Calculated properties

compound & symmetry & case & theory & remark & solution energy of In relative to bulk In and bulk Ta [eV] \\
\hline
Ta4N3 & I4/mmm & In on Ta's site, vacancy-ordered rock-salt structure, the lowest of the inequivalent sites & PBEsol on r2SCAN geometries & not checked against measurements & 3.70 \\